First-principles data

Q: What does LDA give for the La$_4$YSe$_5$ (110) surface (space group I4/mmm) (11.9 Å thin film)?
A: The mean density of states in a window of roughly ±0.2 eV centred on E$_F$ is 0.606 states/eV per atom.

Q: What does HSE06 give for the LaAuAsH (11-20) surface (space group P3m1) (6.5 Å thin film)?
A: The electron affinity (EA) is 3.7 eV.

Q: What does r2SCAN give for the Ti$_6$CN$_2$O$_3$ (100) surface (space group C2/m) (12.8 Å thin film)?
A: The calculated bandgap is 0.0 eV.

Task: estimate the HSEsol result for the (100) surface of SrCrMn2F8 (space group Cmmm) (7.0 Å film) (remark: not the ground state).
Answer: electron affinity (EA) 2.9 eV

Task: estimate the DSH result for a sodium atom occupying an yttrium lattice site (NaY) in β-yttrium disilicate (space group C2/m) (substituted fraction x = 1/6).
Answer: calculated widest band gap in the vicinity of the Fermi level 4.906 eV, calculated HOMO-LUMO energy gap ΔE$_{HL}$ 2.153 eV, cell spin magnetic moment 2 μB and highest spin magnetic moment among all atomic sites 0.719 μB

Task: estimate the PBEsol result for neutral chromium on the titanium site (CrTi) in Cr$_2$TiO$_4$ (space group Fddd) (cell size N$_{atoms}$ = 28).
Answer: calculated widest band gap in the vicinity of the Fermi level 0.419 eV and calculated HOMO-LUMO energy gap ΔE$_{HL}$ 0.419 eV

Q: What does rVV10 give for Bi$_2$In$_2$Te$_5$S (space group Pm)?
A: The highest Γ-point phonon frequency of the simulation cell is 202.3 1/cm and the E$_{mix}$ (ref. BiInS$_3$ and BiInTe$_3$, both R3m) is 15.58 meV/atom.

Q: What does r2SCAN give for NbTi$_2$C$_3$ (space group P-3m1)?
A: The mean atomic volume is 11 Å3/atom.

Task: estimate the PBEsol result for an arsenic atom occupying a silicon lattice site (AsSi) (next to 3 Pd, 1 Si and 5 Ti) in Ti$_2$PdSi$_2$ (space group C2/m) (substituted fraction x = 1/12).
Answer: ΔE$_{sub}$ 0.6 eV

Q: What does r2SCAN+D3(BJ) give for a neutral vacancy on the bismuth sublattice (VBi) (5-fold site) in BiAt (space group C2/m) (cell size N$_{atoms}$ = 24)?
A: The average nearest-neighbor outward relaxation at the defect site is -0.004 angstrom and the max. displacement of host atoms is 0.489 angstrom.

Q: What does AM05 give for Ca substituting for Pd in PdTe2 (space group P-3m1) (1 in 9)?
A: The mean density of states in a window of roughly ±0.4 eV centred on E$_F$ is 0.529 states/eV per atom.

Q: What does LDA give for CaAuBi (space group F-43m) (remark: doubtful: it includes the strain energy of another functional's geometry)?
A: The formation enthalpy is -0.7 eV atom⁻¹.

Task: estimate the r2SCAN+rVV10 result for a neutral vacancy on the sulfur sublattice (VS) (site 1 of 8) in SnNb$_2$MoS$_8$ (space group P3m1) (relative to the pure elements, supercell of 36 atoms) (remark: doubtful).
Answer: formation enthalpy 2.6 eV

Q: What does PBEsol give for a magnesium atom occupying a ruthenium lattice site (MgRu) in orthorhombic ruthenium diboride (substituted fraction x = 1/8)?
A: The ΔE$_{sub}$ is 2.6 eV.

Q: What does HSE06+D3(BJ) give for a sheet of NbF4 (space group I4/mmm) (3 layers)?
A: The E$_{vac}$ − E$_F$ is 5.6 eV.

Task: estimate the optB88-vdW result for RuCu3Al8 (space group C222).
Answer: mean density of states in a window of roughly ±0.4 eV centred on E$_F$ 0.399 states/eV per atom